- Fe₂Ga₃ in P3̄m1: HSE06 magnetization M 0.9 μB per atom
- Zr₇Te in Fm3̄m: BEEF-vdW computed band gap 0.0 eV
- La₄PdO₇ in C2/m, uniaxial strain ε = -3% along [100]: r2SCAN hole effective mass (harmonic mean over directions) 2.053 m₀, E_strained − E_unstrained 7.561 meV per atom, axial stress under uniaxial loading (tensile positive) -5.164 GPa
- ReCo3 in P63/mmc, on the lattice of ReIr3: optB88-vdW (remark: doubtful) DOS near E_F (about ±0.2 eV) 1.266 states/eV per atom
- Pt₆FeCo₅ in Immm, at the lattice parameters of Mn₆FeCo₅: PBEsol+DMFT max. long-lived d moment (PM state) 2.251 μB, maximum short-time (τ = 0) d-shell moment 2.564 μB
- Ta₄VWMn₂ in P4/mmm, (001) in-plane biaxial strain of +2%: GAM average volume per atom 16 Å³ per atom
- FePd₄Ni₄ in C2/m, (100) in-plane biaxial strain of +1%: PBEsol maximum first-shell Fe–neighbour separation r_max 2.697 Å, lattice strain perpendicular to the (100) planes -0.756 %
- Al₄ZrHfO₁₀ in Amm2: PBEsol average volume per atom 11 Å³ per atom
- OsAs₆O₁₂ in R3̄: rev-vdW-DF2 DOS near E_F (about ±0.4 eV) 0.232 states/eV per atom, spin polarization ratio near the Fermi energy 36.51 %, maximum local spin moment 1.231 μB
- Au₂AlGaSe₄ in I222: r²SCAN+D3(BJ) hole effective mass (harmonic mean over directions) 0.288 m₀
- BaLaFe₂O₅ in P4/mmm, AFM, alternating (001) planes: PBEsol a-axis length 3.921 Å, unit-cell edge length c 7.487 Å, crystallographic density D_x 6.750 g/cm3, mean NN distance 2.104 Å
- Ta₂MoSi₂C₅ in P3m1, 21% unlike-species pairs, P3m1 ordering: HSE06 (remark: doubtful: it includes the strain energy of another functional's geometry) relative energy vs. the P3m1 ordering with 43% heteroatomic pairs -29.93 meV per atom
- C₆Cl₂N₂S₄ in P2₁/c: HISS computed band gap 1.5 eV
- Mn3Fe3Co2Pt2 in P4mm: PBEsol computed band gap 0.0 eV
- Ba₂CPNIBr in Pm: r2SCAN a-axis length 8.453 Å, unit-cell edge length b 5.100 Å, unit-cell edge length c 10.73 Å, crystallographic density D_x 3.901 g/cm3, mean NN distance 2.407 Å, conventional unit cell angle β 97.65 degrees
- Sr₂P₂O₅ in Immm: PBEsol average volume per atom 19 Å³ per atom
- Co₂NiCu₂ in R3̄m: PBEsol+DMFT max. long-lived d moment (PM state) 0.896 μB, maximum short-time (τ = 0) d-shell moment 1.622 μB, mass enhancement m*/m 2.328
- GdOCl in P4/nmm: sX-LDA computed band gap 5.7 eV
- Ag₃Zn₂F₇ in I4/mmm: HSE06 computed minimum direct energy gap 3.605 eV
- PbNi₂Cl₆ in P3̄1m: LDA maximum local spin moment 1.416 μB
- Lu₂ZnGe₂ in Immm, at the lattice parameters of Lu₂ZnSi₂: PBEsol B_0 113 GPa
- Mg₂LiAlTe₄ in I4̄2m: PBEsol formation energy per atom -0.7 eV atom⁻¹
- ZrCuAl in Imma: LAK DOS near E_F (about ±0.2 eV) 1.057 states/eV per atom
- Ir3Pt2Ni in C2/m: MACE-MPA-0 (machine-learned potential) formation energy per atom 0.0 eV atom⁻¹